First-principles data

formula & symmetry & system & theory & remark & result \\
\hline
trigonal Ni2Zn2Ge & P-3m1 & - & r²SCAN & - & bulk modulus B 139 GPa \\
Ra3Ba4O2(O2)5 & I4/mmm & (001) surface & HSE06, as a correction to r2SCAN & - & IP (HSE06, most stable facet) 1.82 eV; EA (HSE06) -0.92 eV \\
tetragonal Li3Zn4SbS8 & P-4 & - & r²SCAN & - & magnetic moment 0.00 μB per atom \\
trigonal ZnSnS2Cl2 & P-3m1 & - & r2SCAN+rVV10 & - & E_f -0.96 eV per atom \\
hexagonal BaIr2Zn3 & P6/mmm & - & r²SCAN & - & mass density 10.45 g/cm³; E_coh 3.67 eV per atom; total DOS at the Fermi energy 0.32 per eV per atom \\
NaLiZn2As2 & I-42d & - & r²SCAN & - & donor level depth EC − ED (hydrogenic model) 2.4 meV; effective Bohr radius of a hydrogenic donor 164.8 Å; static dielectric constant for point-charge screening 18.0 \\
monoclinic CsSc4Se4S2 & P2/m & - & r²SCAN & - & shear modulus 22 GPa; E-modulus 56 GPa \\
hexagonal LaPtAs & P63/mmc & - & r²SCAN & - & mean atomic volume 22.5 A^3/atom \\
triclinic La3YSi4O13 & P-1 & (01-1) surface & r²SCAN & - & surface energy γ 1.04 J/m² \\
rhombohedral MgBe12C5N2 & R-3m & Li_{Be} & a hydrogen-like model (on r2SCAN+rVV10's band mass) & a hydrogen-like estimate & acceptor level position above Ev 0.06 eV; ionisation energy of the defect's deepest level with respect to the closer band edge 0.06 eV \\
Ra5Sb4Te3 & P-3m1 & - & r2SCAN+rVV10 & - & mean atomic volume 42.6 A^3/atom \\
monoclinic W3Ni4Pt2 & P21/m & neutral V_{Ni} & r²SCAN & - & net magnetic moment of the vacancy supercell relative to the pristine supercell 0.00 μ_B \\
orthorhombic V6Mo5Ru & Immm & (100) surface & r²SCAN & - & electron work function 4.63 eV \\
monoclinic AcI3 & P21/m & - & r2SCAN+rVV10 & - & mean atomic volume 49.7 A^3/atom \\
tetragonal LiCuP2N4 & I-4 & gap: HSE06, wavelength: 589, thickness: 500 & r2SCAN with independent particles and HSE06's gap, at long wavelengths & - & independent-particle refractive index in the long-wavelength limit 2.14; independent-particle birefringence Δn in the long-wavelength limit 0.003 \\
tetragonal In4AlSbAs4 & I-4 & (120) surface & r²SCAN & - & ionization energy 5.10 eV \\